Formula, System, Theory, Remark, Result
Hf at the bcc Mo Σ5 (210)[001] symmetric tilt GB, one solute atom per 0.89 nm², PBEsol, the same calculation in r2SCAN missed its lab check, "E_seg at the most favorable segregation site, relative to a substitutional site in bulk Mo (negative if bound) -0.51 eV"
Hf at the Mo(110)/α-quartz SiO₂(0001) coincidence interface with O-terminated SiO₂, "one solute atom per 1.19 nm², matched at 17:6 surface cells, rotated by 4.7°, SiO2 strained by -0.9% and -4.3%", r2SCAN, "not checked against measurements; an idealized interface, with no sites tried inside the SiO2; the partner has distorted", "E_seg at the most favorable segregation site, relative to a substitutional site in bulk Mo (negative if bound) -1.64 eV"
Sb at the Mo(110)/Ru(0001) coincidence interface, "one solute atom per 1.05 nm², matched at 15:16 surface cells, rotated by 24.7°, Ru strained by 3% and 0.9%", RPBE, "not checked against measurements; an idealized interface, with no sites tried inside the Ru", "E_seg at the most favorable segregation site, relative to a substitutional site in bulk Mo (negative if bound) -0.56 eV"
"Ag at the Mo/TaN coincidence phase boundary, (110) plane of Mo against the N-terminated (0001) plane of WC-type TaN", "substituting for Mo 3.1 Å from the interface plane, one solute atom per 1.05 nm², matched at 15:14 surface cells, rotated by 0.4°, TaN strained by 1.4% and -0.7%", r2SCAN, "not checked against measurements; an idealized interface, with no sites tried inside the TaN", segregation energy relative to a substitutional site in bulk Mo (negative = favorable segregation) -0.51 eV
Mn at the coincidence interface of Mo(110) with TiN(001), "one solute atom per 0.84 nm², matched at 12:10 surface cells, rotated by 26.2°, TiN strained by -1.9% and -4.1%", RPBE, "not checked against measurements; an idealized interface, with no sites tried inside the TiN", "E_seg at the most favorable segregation site, relative to a substitutional site in bulk Mo (negative if bound) -0.42 eV"